Simulation summary

- La2AlGaO6 (space group R-3): DFT-PBEsol (remark: doubtful: the result may have an error that comes from the set-up or the analysis) conduction-band effective mass 0.90 m0
- ScB2N3 (space group C2/m): rev-vdW-DF2 (remark: doubtful: the cells may differ in a second way, such as a distortion that only some of them made, so their differences needn't come from the stated change) conduction-band effective mass 1.09 m0
- F$_{14}$GeSiTl$_6$ (space group #65): DFT-r2SCAN conduction-band effective mass 0.49 m0
- ordered CaBr$_{0.5}$I$_{1.5}$ (space group #156): PBE+D3(BJ) conduction-band effective mass 0.79 m0
- AlGa$_2$In$_2$N$_5$ (space group #160), uniaxial ε_[11$\bar{2}$0] = +3%, ε$_⊥$ = 0: DFT (LDA) conduction-band effective mass 0.26 m0
- SnSi4Ge5 (space group I-4m2): DFT (LDA) (remark: doubtful: the gap is so narrow that the bands may be inverted) conduction-band effective mass 0.28 m0
- CdMg$_6$Se$_3$Te$_4$ (space group #160): DFT (LDA) conduction-band effective mass 0.16 m0
- rhombohedral BaTiO3 (space group R3m), +1.6% biaxial strain in the (10-10) plane, other dimensions held: DFT-PBE conduction-band effective mass 2.21 m0; vs measured: unstrained BaTiO3 (P4mm): electron mass 6.5 m_e
- GaIn$_3$Se$_3$Te (space group #156), under uniaxial strain of +2% in the [0001] direction: DFT-r2SCAN conduction-band effective mass 0.12 m0
- Hf2ZrTiO8 (space group C222): r2SCAN+D3(BJ) conduction-band effective mass 0.95 m0
- Hf$_2$Mg$_3$O$_9$Zr (space group #123): DFT-r2SCAN conduction-band effective mass 0.30 m0
- ordered Ta$_{1.5}$Nb$_{0.5}$O$_5$ (space group #8), -0.75% equibiaxial strain in (100): DFT-PBEsol (remark: doubtful) conduction-band effective mass 0.55 m0
- Al$_2$O$_6$ScY (space group #164): DFT-PBE conduction-band effective mass 0.42 m0
- Pb2TiSnO6 (space group P4/mmm), at 2.5 GPa: DFT-PBE (remark: doubtful) conduction-band effective mass 0.74 m0
- ScFeCl6, sheet, -1% biaxial strain in its plane: DFT-PBE (remark: doubtful) conduction-band effective mass 3.56 m0
- Li$_2$NbO$_6$Ta (space group #146): DFT-PBE (remark: doubtful) conduction-band effective mass 1.43 m0
- CaO$_{12}$Sn$_2$SrZr$_4$ (space group #139): DFT (LDA) conduction-band effective mass 0.46 m0
- Sc2In3AlN6 (space group Pm), -2% uniaxial strain along [100]: DFT-r2SCAN conduction-band effective mass 0.48 m0
- ordered Ga$_{0.5}$Al$_{0.5}$N (space group #156), +1% equibiaxial strain in (0001): DFT-PBE conduction-band effective mass 0.26 m0
- InGa3Se3S (space group P3m1), +1% biaxial strain in the (0001) plane: rev-vdW-DF2 conduction-band effective mass 0.09 m0
- MgZn2O3 (space group Cm), +1.6% uniaxial strain along [100]: DFT (LDA) conduction-band effective mass 0.21 m0
- O$_3$SrZr (space group #62), uniaxial ε_[010] = +1.5%, ε$_⊥$ = 0: rev-vdW-DF2 conduction-band effective mass 0.63 m0
- HfSi5N8 (space group Pm): DFT-PBE conduction-band effective mass 0.94 m0
- InN$_3$ScY (space group #156), sheared by +3.6% between the [11$\bar{2}$0] and [0001] axes: AM05 (remark: doubtful) conduction-band effective mass 0.48 m0